Computed values

Compound	Symmetry	Method	Remark	E_form [eV/atom]
SnTaHfS6	P3m1	MS2	doubtful: it includes the strain energy of another functional's geometry	-1.03